Calculated properties

DFT-r2SCAN predicts that IrPt4Ag3 (space group P3m1, no. 156) (biaxially strained by +0.5% in the (0001) plane) has a DOS near EF (about ±0.2 eV) of 0.998 states/eV per atom and a spin polarisation of the electronic states near the Fermi level of -1.45 %.